{"compound": "IrRhAu4Zn10", "space_group": "Cmmm, orthorhombic", "method": "SCAN+rVV10", "density of states within about 0.4 eV of the Fermi level [states/eV per atom]": 0.261}
{"compound": "VWSi4", "space_group": "P4/mmm, tetragonal", "system": "Ga_Si center (next to 5 Si, 1 V and 4 W), 1 out of 16", "method": "r2SCAN-L", "remark": "doubtful: it includes the strain energy of another functional's geometry", "substitution energy [eV]": 0.71}
{"compound": "La2FeAlO6(100) surface", "space_group": "I4/m, tetragonal", "system": "8.1 Å thick film", "method": "SOGGA", "remark": "not the ground state", "magnetic moment [μB/atom]": 0.50}
{"compound": "Nb2CN", "space_group": "P63/mmc", "system": "(11-20) surface, 6.2 Å film", "method": "DFT-r2SCAN", "mean distance to the nearest neighbour [Å]": 2.108, "distance between the film's outermost nuclei [Å]": 4.706, "shortest distance between two atoms [Å]": 2.085}